[HSE06 hybrid DFT] C3H10N2O3 in #14: calculated band gap = 6.75 eV
[r2SCAN+U] murdochite-type MnNi6O8 in #225: site moments (Mn) = 2.66 μB
[r2SCAN+rVV10] CaCl8Ga2 in #12: electron mass (at 6° from the normal to the bc plane) = 0.47 m_e, electron mass (at 6° from c) = 0.72 m_e, electron mass (along b) = 0.75 m_e
[r2SCAN+rVV10] NaSbTe2 in R-3m: quadrupole coupling size (Sb) = 22.6 MHz, highest NQR line (Sb) = 6.77 MHz, field gradient Vzz (Te) = -0.62 ×10²¹ V/m², field gradient's asymmetry (Te) = 0.00
[r2SCAN meta-GGA] In2Mg2Rh3 in #166: interband ε2 (0.5 eV) = 56, interband ε2 (0.75 eV) = 47, interband ε2 (1 eV) = 28, interband ε2 (1.25 eV) = 19, interband ε2 (1.5 eV) = 20, interband ε2 (2 eV) = 14
[r2SCAN meta-GGA] Fe8Hf3Zn in #160: field gradient Vzz (Zn) = -0.23 ×10²¹ V/m², field gradient's asymmetry (Zn) = 0.00, quadrupole coupling size (Zn) = 0.667 MHz, highest NQR line (Zn) = 0.200 MHz
[r2SCAN+rVV10] Ag3Br4H in #4: mean Bader basin volume (Ag) = 20.7 Å³, mean Bader basin volume (H) = 4.5 Å³, mean Bader basin volume (Br) = 31.8 Å³
[r2SCAN meta-GGA] Ac3N5P in #140: mean Bader charge (Ac) = 2.07 e, mean Bader charge (P) = 3.48 e, mean Bader charge (N) = -1.94 e
[r2SCAN meta-GGA] Mn2TaTi in #123: volume = 13.7 Å³/atom
[HSE06 hybrid DFT] CeOPZn in #166: calculated least direct gap = 2.09 eV
[r2SCAN+U] iseite (Mn2Mo3O8): mean Bader charge (Mn) = 1.56 e, mean Bader charge (Mo) = 2.15 e, mean Bader charge (O) = -1.20 e
[r2SCAN meta-GGA] Ir4Pt in #71: formation energy = 0.04 eV/atom